Calculated properties

formula  case  method  remark  result
Si(OH)₃–OSi(OH)₂F + H2O (aqueous Si–O cleavage, SiO₂ cluster model)  extra explicit H2O: 3, medium: pure water, mechanism: associative  ωB97M-V/SMD//B3LYP-D4  this method missed its lab check; the change with temperature is unreliable  Gibbs energy barrier at 80 °C (largest rise from the reactants or any minimum reached first) 87.3 kJ/mol; log10 of the Eyring rate per bond in s⁻¹ (80 °C, in pure water) -0.1; Gibbs energy barrier at 160 °C (largest rise from the reactants or any minimum reached first) 104.3 kJ/mol; log10 of the Eyring rate per bond in s⁻¹ (160 °C, in pure water) 0.4
the gas-phase oxidative addition RhCp + HBr → RhHCpBr  -  r2SCAN-D4//ωB97X-D3(BJ)  the same calculation in ωB97M-V missed its lab check on transition metals' reaction enthalpies  reaction enthalpy at 298 K -249.9 kJ/mol
α-cristobalite SiO2(101) with 4.9 single silanols per nm², after adding 2.5 HCl per nm²  one impact of a neutral 50 eV Ar atom, incident along the normal, aimed at a point 0.1 Å from the highest Si atom, on a line that passes 1.16 Å from H 0.5 Å above the top and 0.81 Å from O 0.1 Å below the top, slab at 0 K, at the moment of the greatest force on the projectile  r2SCAN molecular dynamics  the slab is thin for this impact; one trajectory, not a mean  depth of the projectile (below the host's highest atom, negative above it) -0.92 Å
non-crystalline InGaZnO₄  reaction Ga-O + HCl → Ga-Cl + H-O of one molecule with one Ga-O bond, 3 typical bonds, averaged  rev-vdW-DF2 on r2SCAN+rVV10 geometries  the same calculation in r2SCAN+rVV10 missed its lab check on reaction energies; a learned potential made the glass; the search is unsure in glasses with a metal; many such bonds gave no path; at some sites the attacked bond doesn't fully break; at some sites it includes a lasting rearrangement of the glass  reaction energy (from the free gas and the empty glass, negative if favourable) 1.51 eV
amorphous In-Ga-Zn oxide (In:Ga:Zn = 2:1:1)  O atom (bonded to 3 Ga; 3.37 Å from the defect) at an O vacancy with one H 2.9 Å away (charge -1; as H on metal; the missing O was bonded to 2 In, 1 Ga and 1 Zn; the metals nearest to the vacant site are Ga at 1.6 Å, In at 1.9 Å, Zn at 2.3 Å, In at 2.3 Å and Zn at 3.0 Å)  LAK on r2SCAN geometries  such values missed their lab check; a learned potential made the glass; it may ionize in a larger cell; metals trap two of the electrons, and in HSE06 such forms are almost never as stable as charge +1  quadrupole coupling C_Q of ¹⁷O 4.00 MHz
Ga dangling bond (backed by three N) with added SH near the interface of Al2O3 on Al0.25Ga0.75N(0001)  0.8 Å deep in Al₀.₂₅Ga₀.₇₅N, interface 1, Ga-face (0001) Al₀.₂₅Ga₀.₇₅N/Al₂O₃  HSE  one site in one model; the passivant also bonds to other atoms; the passivant doesn't stay bonded at the defect; the defect moves or rebonds away from this site; its depth differs with its charge  net spin moment (charge state +1) 1 μB; largest Hirshfeld spin of one atom, on S (charge state +1) 0.61 μB
H_i in a-In-W-Zn-O (In:W:Zn = 3:1:2)  q = -1, O–H group with O–Zn = 1.97, 1.97, 2.43 Å and H···O = 2.07 Å to the next O  r²SCAN  a learned potential made the glass; this method's wavenumbers just missed their lab check  harmonic O-H stretch wavenumber 3622 cm-1; O-H bond length 0.970 Å; Bader charge of H 0.57 e
reaction Cu(acac)2* + H* → Cu(acac)* + Hacac* on Al-terminated θ-CuAl2(001) precovered with 16.4 H per nm²  1.83 nm² cell, Hacac: acetylacetone (enol), acac: acetylacetonate  RPBE//rev-vdW-DF2  the surface itself rearranges; the layer rearranges into a higher form than its reference, and a lower one may exist; may include a further rebuilding of the surface; only an estimate, as no saddle converged; further bonds break past the saddle  activation barrier from the separately adsorbed reactants 1.90 eV